Si(100)(2×1)-H, one H atop each dimer atom, etch step (*Si)2SiF2 + F2(g) → (*Si)SiF3 + *SiF (F2 breaking the Si-Si back bond; once the site has reacted with 1 HF), lateral cell area of 1.18 nm² by r2SCAN+rVV10 => length of the new Si-F bond in the product (shorter of two) 1.58 Å, length of the new Si-F bond in the product (longer of two) 1.65 Å
α-cristobalite SiO2(101) with 4.9 F per nm², etch step (*O)2SiF2 + CHF3(g) → (*O)SiF3 + *OCHF2 (CHF3 breaking the Si-O back bond; once the site has reacted with 1 HF), 1.63 nm² cell by r2SCAN+rVV10 => r(Si–F) (newly formed bond, product) 1.56 Å, r(O–C) (newly formed bond, product) 1.38 Å